Computed values

C3TaV2W3 [P3m1] | GGA-PBEsol | lowest zone-center optical phonon frequency (negative if imaginary): 58.07 cm^-1 | ab-plane electron-phonon resistivity at room temperature: 14.01 uOhm cm | phonon resistivity ρ_ph parallel to c at room temperature: 15.41 uOhm cm | electron-phonon coupling constant λ: 0.321 | mean free path of electrons at room temperature: 8.197 nm
AgInZr2 [Pmmm] | PET-OMAD-S (machine-learned potential) | B_0: 99 GPa
ordered ZnS0.4Se0.2Te0.4 [Cm], (001) biaxial strain, ε_∥ = +2%, ε_⊥ = 0 | GGA-PBEsol | lowest zone-center optical phonon frequency (negative if imaginary): 51.36 cm^-1
Hg3S5SeZn3 [P3m1], lattice fixed to that of Cd3Zn3S5Se | PBE0 | calculated E_gap: 2.07 eV
ordered SrNiSi2.5Ge0.5 [Amm2] | r²SCAN+rVV10 | mean atomic volume: 17.2 Å³ per atom
H4IK5 [Immm] | HLE17 (remark: doubtful) | m_e*: 0.87 mₑ
B6Ge [R-3m] | r²SCAN | mass density: 3.425 g/cm^3 | average nearest-neighbor distance: 1.793 Å | a-axis lattice constant: 6.244 Å | c-axis lattice parameter: 11.84 Å | Ge-site bond length averaged over the 3 nearest neighbours: 2.001 Å
Sr2ScLaIr [P4/mmm] | r²SCAN | mean atomic volume: 38.1 Å³ per atom
AgInMg2Se4 [I-42m], pressurized to 4 GPa | r²SCAN | a-axis lattice constant: 5.961 Å | c-axis lattice parameter: 11.41 Å | mass density: 4.809 g/cm^3 | average nearest-neighbor distance: 2.530 Å | shortest center-to-vertex distance in the In coordination polyhedron: 2.554 Å | longest In bond length in the first coordination shell: 2.554 Å
RuIrNiAl3 [P4mm] | r²SCAN-L | formation energy per atom: -0.81 eV/atom
ordered Ba0.25Ca0.75Sn2 [R32] | GGA-PBEsol | formation energy per atom: -0.37 eV/atom
TeSO6 [R-3] | PET-MAD-S 1.6 (machine-learned potential) (remark: without LO-TO splitting) | highest Γ-point phonon frequency: 815 cm^-1